Calculated properties

Crystal  Symmetry  Method  Mean density of states in a window of roughly ±0.2 eV centred on EF [states/eV per atom]
Ag3RuHf4  P4/mmm  vdW-DF2  1.033